First-principles data

formula & symmetry & system & method & remark & result \\
\hline
LaAg3Al2 & P6/mmm & - & DFT (PBEsol) & - & density of electronic states g(E) within roughly 0.4 eV on either side of the Fermi level 0.569 states/eV per atom \\
Sr2Pd4InAs3 & C222 & - & DFT (PBEsol) & - & density of electronic states g(E) within roughly 0.4 eV on either side of the Fermi level 0.529 states/eV per atom \\
Ti4WAl2C3 & R3m & neutral W-on-Al antisite (next to 6 Al and 6 Ti), 40-atom cell & optPBE-vdW & - & density of electronic states g(E) within roughly 0.4 eV on either side of the Fermi level 0.450 states/eV per atom \\
In3GaN2As2 & Amm2 & - & hybrid DFT (HSE06) & - & density of electronic states g(E) within roughly 0.4 eV on either side of the Fermi level 0.098 states/eV per atom \\
CoNiAl6 & #187 & Zn on the Al site (Zn_Al) (next to 3 Ni), Zn doping level: 16.7% & DFT (r2SCAN) & - & density of electronic states g(E) within roughly 0.4 eV on either side of the Fermi level 0.191 states/eV per atom \\
W2RhCo & #139 & Ni on the Rh site (Ni_Rh), 1-in-8 replacement & AM05 & - & density of electronic states g(E) within roughly 0.4 eV on either side of the Fermi level 0.663 states/eV per atom \\
Ir7Pt & #225 & neutral missing Ir atom (V_Ir) (next to 12 Ir), 32 atoms/cell & MS-B86bl & - & density of electronic states g(E) within roughly 0.4 eV on either side of the Fermi level 1.083 states/eV per atom \\
Ti2Ir3Rh3 & P-6m2 & Mn substituting for Ti (site 2 of 2), 1 in 6 & hybrid DFT (HSE06) & - & density of electronic states g(E) within roughly 0.4 eV on either side of the Fermi level 0.535 states/eV per atom; near-E_F spin polarization 0.00 %; net spin magnetic moment per cell 4.029 μB; largest local spin magnetic moment μ_spin 4.181 μB \\
rhombohedral perovskite LaCuO3 & - & F on the O site (F_O), 1-in-24 replacement & hybrid DFT (HSE06) & doubtful: the cells may differ in a second way, such as a distortion that only some of them made, so their differences needn't come from the stated change & density of electronic states g(E) within roughly 0.4 eV on either side of the Fermi level 0.079 states/eV per atom \\
MgSc2ZrO & #123 & - & r2SCAN+SOC & - & density of electronic states g(E) within roughly 0.4 eV on either side of the Fermi level 0.615 states/eV per atom \\
Ta7VCr2Rh2 & #8 & - & DFT (PBEsol) & - & density of electronic states g(E) within roughly 0.4 eV on either side of the Fermi level 0.713 states/eV per atom; Voigt–Reuss–Hill shear modulus 81.50 GPa; Young's modulus (Voigt–Reuss–Hill average) 219.2 GPa; highest Γ-point phonon frequency of the simulation cell 268.4 1/cm; enthalpy of mixing ΔH_mix from the Cmmm end members V4CrRh and Ta4CrRh 23.47 meV per atom; Poisson's ratio (Hill) 0.345 \\
CaRu2BSi2 & #123 & - & rSCAN & - & density of electronic states g(E) within roughly 0.4 eV on either side of the Fermi level 0.308 states/eV per atom \\